Simulation summary

formula; space group; functional; distance to the next valence band [eV]
monoclinic LiGaSeS; Cc; r²SCAN; 0.16
monoclinic K3(S2O7)(HSO4); P21/c; r²SCAN; 0.00
C18H34Ge4S2; P-1; r2SCAN+rVV10; 0.93
rhombohedral RbBe2AlF8 (rubidium beryllium aluminum fluoride); R-3m; r²SCAN; 0.00
BaHf4N6; Cmcm; r²SCAN; 0.00
BaGa2O4; Cc; r²SCAN; 0.01
NaLa2AgSe4; P2/m; r2SCAN+rVV10; 0.13
orthorhombic intermetallic LaTaPt2Sn2; Pmn21; r²SCAN; 0.12
triclinic C7H24NNaO5S2; P-1; r2SCAN+rVV10; 0.00
tetragonal Rb3(SO4)F; I4/mcm; r²SCAN; 0.00
orthorhombic NaSrBr2Cl; Cmcm; r2SCAN+rVV10; 0.18
orthorhombic C2H8Hg3NSb3Se8; Aem2; r2SCAN+rVV10; 0.00
monoclinic Tl2HfBr4Cl2; C2/m; r2SCAN+rVV10; 0.00
In4S3; Pnnm; r2SCAN+rVV10; 0.25
monoclinic PSe; C2/m; r2SCAN+rVV10; 0.83
RbPdPaS3; Cmcm; r2SCAN+rVV10; 0.00
trigonal Sr4Ta2O9 (strontium tantalum oxide); P-3c1; r²SCAN; 0.00
AgZn2GaO4; I-42m; r²SCAN; 0.35
C8H9ClN4O; P-1; r2SCAN+rVV10; 0.08
Rb3NaAu2Bi2; Pm; r2SCAN+rVV10; 0.11
Na3Pa2NbN6; C2/m; r²SCAN; 0.04
monoclinic FrTl5F6 (francium thallium fluoride); C2/m; r²SCAN; 0.12
monoclinic KLiTiS3 (potassium lithium titanium sulfide); C2/c; r²SCAN; 0.31
CaYO(BO3); Pnma; r²SCAN; 0.00
C10H13NO4; P-1; r2SCAN+rVV10; 0.08
tetragonal Au2GaAlSe4 (gold gallium aluminum selenide); I-4; r2SCAN+rVV10; 0.22
hexagonal YF3 (yttrium trifluoride); P63/m; r²SCAN; 0.07
Ca2SnO2Se2; C2/m; r²SCAN; 0.28
HgInTeI; P3m1; r2SCAN+rVV10; 0.68
orthorhombic Rb3VTe2S2; Fmm2; r2SCAN+rVV10; 0.26
monoclinic KLiP2O6; C2/c; r²SCAN; 0.00
triclinic C7H6N6O6; P-1; r2SCAN+rVV10; 0.01